Calculated properties

Calculations on InAl3BP5 (No. 160) with HSE06 (remark: doubtful: it includes the strain energy of another functional's geometry) yield an E_form of -0.38 eV/atom.
Calculations on BaCu2Ga (No. 12) with HISS (remark: doubtful) yield a DOS near E_F (about ±0.4 eV) of 0.474 states/eV per atom.
With MS0, we obtain for Sc4Co (No. 87) (+1% biaxial strain in the (100) plane, other dimensions held) a calculated bandgap of 0.00 eV.
With BEEF-vdW, we obtain for YCuPdIn (No. 216) a DOS near E_F (about ±0.2 eV) of 0.619 states/eV per atom and a mean magnitude of the group velocity on the Fermi surface of 5.458 10⁵ m/s.
With PBEsol, we obtain for Cr2InB (P63/mmc) a DOS near E_F (about ±0.2 eV) of 0.907 states/eV per atom, a degree of spin polarisation around E_F of 5.96 %, a modulus of rigidity (Hill average) of 103.3 GPa, a Young's modulus E in the Hill approximation of 256.3 GPa, an elastic tensor component C11 of 287.6 GPa and an elastic tensor component C12 of 87.49 GPa.
Calculations on AgCd2TlSe4 (I-42m) with PBEsol yield an elastic tensor component C44 of 20.13 GPa, a Poisson's ratio from the Hill-averaged bulk and shear moduli of 0.375, a polycrystalline longitudinal sound velocity of 3.319 km/s, a transverse acoustic velocity v_T in polycrystalline form of 1.485 km/s and an elastic Debye temperature θ_D of 163.7 K.
With MACE-MPA-0 (machine-learned potential), we obtain for Cs2SrMgBi2 (No. 115) (remark: without LO-TO splitting) a highest phonon wavenumber at q = 0 (without LO–TO splitting) of 161 1/cm.
With r2SCAN, we obtain for rock-salt strontium selenide (No. 225) (-2.4% biaxial strain in the (001) plane) a theoretical density of 4.662 g/cc, an avg. NN distance r_NN of 3.063 angstrom, a distance from selenium to the closest atom in its first coordination shell of 3.063 angstrom, a maximum first-shell Se–neighbour separation r_max of 3.162 angstrom and a perpendicular strain ε_⊥ along the (001) normal of 0.726 %. In experiments on unstrained SrSe (rock-salt, Fm-3m), the density is 4.53 g/cm³ (calculated density).
With r2SCAN, we obtain for NaIrS2 (No. 194) a calculated bandgap of 1.17 eV.
Calculations on HfPS (No. 129) with r2SCAN yield an E_form of -1.31 eV/atom.
With PBEsol, we obtain for La2NiGa (No. 123) a DOS near E_F (about ±0.2 eV) of 0.787 states/eV per atom, a mean magnitude of the group velocity on the Fermi surface of 3.654 10⁵ m/s, a modulus of rigidity (Hill average) of 18.06 GPa, a Young's modulus E in the Hill approximation of 49.49 GPa, an elastic tensor component C11 of 94.86 GPa and an elastic tensor component C12 of 45.73 GPa.
Calculations on In3GaP2Sb2 (C2) (+3% biaxial strain in the (100) plane) with r2SCAN yield a maximum first-shell Ga–neighbour separation r_max of 2.691 angstrom and a perpendicular strain ε_⊥ along the (100) normal of -3.202 %.
With HISS+SOC, we obtain for AgCu2VSe4 (No. 111) a bulk modulus of 27 GPa.
Calculations on TiMnCoSn (No. 216) (+3% biaxial strain in the (001) plane) with HISS yield a min. optical phonon freq. at Γ (imag. as negative) of 211.8 1/cm.
Calculations on CaPdTe (No. 216) with LAK yield an average volume per atom of 25.9 Å³/atom.
Calculations on ZrS2 (R-3m) (+1% biaxial strain in the (0001) plane) with rev-vdW-DF2 yield a total energy per atom referenced to zero strain of 2.140 meV atom⁻¹ and a direction-averaged in-plane stress σ_ip (positive for tension) of 1.491 GPa.
With SevenNet-0 (machine-learned potential), we obtain for Ti3V3Mo2WCo3 (No. 44) a transverse acoustic velocity v_T in polycrystalline form of 1.977 km/s and an elastic Debye temperature θ_D of 277.7 K.
Calculations on Ba2CN2I2 (No. 12) with LDA (remark: doubtful: it includes the strain energy of another functional's geometry) yield an E_form of -1.48 eV/atom.
Calculations on V2CGe MAX phase (at 3 GPa) with LDA yield an average volume per atom of 11.1 Å³/atom.
Calculations on LaCo4Ga (Cmmm) with PBEsol+DMFT yield a calculated bandgap of 0.00 eV.
Calculations on CaMg2P2 (No. 164) with PBEsol yield an average volume per atom of 21.2 Å³/atom.
With PET-OMAD-S (machine-learned potential), we obtain for HfAlSi (No. 189) (remark: without LO-TO splitting) a highest phonon wavenumber at q = 0 (without LO–TO splitting) of 402 1/cm.
Calculations on SiSH2 (No. 8) with LDA (remark: without LO-TO splitting) yield a highest phonon wavenumber at q = 0 (without LO–TO splitting) of 4040 1/cm.
Calculations on ZrS2Br2 (C2/m) with HSE06+D3 yield a cell length a of 6.752 angstrom, a unit cell dimension b of 12.05 angstrom, a unit-cell parameter c of 7.151 angstrom, a theoretical density of 3.850 g/cc, an avg. NN distance r_NN of 2.415 angstrom and a lattice angle β of the conventional cell of 110.9 °.
Calculations on Ti6PtAl (No. 200) with HSE06 yield a DOS near E_F (about ±0.2 eV) of 0.712 states/eV per atom, a modulus of rigidity (Hill average) of 57.42 GPa, a Young's modulus E in the Hill approximation of 152.5 GPa, an elastic tensor component C11 of 241.6 GPa, an elastic tensor component C12 of 100.5 GPa and an elastic tensor component C44 of 50.02 GPa.
Calculations on Cd2GeSiP4 (No. 82) (at 3 GPa) with PBEsol (remark: without LO-TO splitting) yield a highest phonon wavenumber at q = 0 (without LO–TO splitting) of 483 1/cm.
With r2SCAN, we obtain for RuPt (No. 123) (on the lattice of CoPt) a DOS near E_F (about ±0.2 eV) of 1.180 states/eV per atom and a mean magnitude of the group velocity on the Fermi surface of 5.670 10⁵ m/s.
With PBEsol, we obtain for CsK3Au2Sb2 (No. 6) (on the lattice of CsK3Au2As2) (remark: doubtful) a mean high-frequency relative permittivity of 8.682 and an orientationally averaged refractive index in the long-wavelength limit of 2.946.
Calculations on MgZn4Se5 (No. 119) with PET-MAD-S 1.6 (machine-learned potential) yield a bulk modulus of 58 GPa.
With r2SCAN, we obtain for Na7NbO6 (No. 146) a theoretical density of 3.207 g/cc, an avg. NN distance r_NN of 2.151 angstrom, a cell length a of 6.400 angstrom, a unit-cell parameter c of 15.32 angstrom and a ⟨d_NN⟩ (Nb site, 6-fold coordination) of 2.040 angstrom.
Calculations on TaW3 (No. 71) (-1% biaxial strain in the (001) plane) with HSE06 yield a calculated bandgap of 0.00 eV.
Calculations on Lu6In3PN2 (No. 12) with vdW-DF2 (remark: doubtful: it includes the strain energy of another functional's geometry) yield an E_form of -0.89 eV/atom.